{"formula": "monoclinic In3Se2S2", "sg": "C2/m, no. 12", "xc": "r²SCAN", "E_form [eV/atom]": -0.67}
{"formula": "tetragonal BaNa2O", "sg": "I4/mmm, no. 139", "xc": "r²SCAN", "E_form [eV/atom]": -1.33}
{"formula": "rhombohedral AlInMgS4", "sg": "R3m, no. 160", "xc": "r²SCAN", "E_form [eV/atom]": -1.18}
{"formula": "triclinic Ca7Ge4Cl28", "sg": "P-1, no. 2", "xc": "r2SCAN+rVV10", "E_form [eV/atom]": -2.00}
{"formula": "beta-gallium(II) sulfide", "xc": "r2SCAN+D4", "E_form [eV/atom]": -0.78, "experiment": "formation enthalpy -50 kcal/mol (298 K)"}
{"formula": "tetragonal ordered Ge0.125Si0.875C", "sg": "P-4m2, no. 115", "xc": "r²SCAN", "E_form [eV/atom]": -0.21}
{"formula": "rhombohedral silicon telluride", "sg": "R-3m, no. 166", "xc": "r2SCAN+D4", "E_form [eV/atom]": 0.07, "experiment": "Si2Te3 (P-31c): formation enthalpy -18.3 kcal/mol (mass spectrometry of vapour)"}
{"formula": "triclinic Ta4AlSc3O16", "sg": "P-1, no. 2", "xc": "r2SCANh", "E_form [eV/atom]": -3.38}
{"formula": "orthorhombic GaCuBa4N4", "sg": "Cmmm, no. 65", "xc": "optB86b-vdW", "E_form [eV/atom]": -0.57}
{"formula": "Sr2CoO2I2", "sg": "I4/mmm", "xc": "r2SCAN+U+rVV10", "E_form [eV/atom]": -2.10}
{"formula": "monoclinic ScMg2AgS4", "sg": "P2/m, no. 10", "xc": "r²SCAN", "E_form [eV/atom]": -1.49}
{"formula": "RbCo4Te4", "sg": "C2/m", "xc": "r²SCAN", "E_form [eV/atom]": -0.20}